Simulation summary

TaWCN [P3m1], 1 + 1 superlattice | PET-OMat-S (machine-learned potential) | heat of formation -0.04 eV atom⁻¹
triclinic yttrium tantalum niobium oxide Y2TaNbO8 [P1, #1], (1+1) SL | MACE-MPA-0 (machine-learned potential) | heat of formation -3.26 eV atom⁻¹